{"formula": "rutile vanadium dioxide", "sg": "P42/mnm, no. 136", "case": "initial structure: rutile", "xc": "PBEsol", "theoretical band gap [eV]": 0.00, "lab value": "VO2 (phase not stated): band gap = 0.6 eV (approximate value)"}